Simulation summary

According to BEEF-vdW, Ag6TaNbS8 (P-4m2, #115) has a mean atomic volume of 29.4 Å^3/atom.
According to HSE, Rb2TeCl4Br2 (I4/mmm, #139) has a mean atomic volume of 33.6 Å^3/atom.
According to r2SCANh+SOC, PbZrSe3 (Pm-3m, #221) has a calculated Eg (direct) of 0.675 eV and a median optical transition energy of 2.382 eV.
At the HSE level, SrHfO3 (P63mc, #186) (external pressure of 15 GPa) shows a calculated energy gap of 3.99 eV. When SrHfO3 (cubic perovskite, Pm-3m) at ambient pressure is measured, the band gap is 6.1 eV.
At the HSE level, La4SbP2Se (P2/m, #10) shows a bulk modulus B of 71 GPa.
At the evGW0@PBEsol level, HfSn2O6 (P-31m, #162) shows a calculated energy gap of 4.78 eV.
At the r²SCAN level, Sc6Bi4SeS (C2, #5) shows an electronic density of states near the Fermi level (within about 0.4 eV) of 0.456 states/eV per atom.
According to HSE, Y8C2BiPb3 (Amm2, #38) (+1.6% biaxial strain parallel to (001), zero out-of-plane strain) has an electronic density of states near the Fermi level (within about 0.4 eV) of 0.383 states/eV per atom.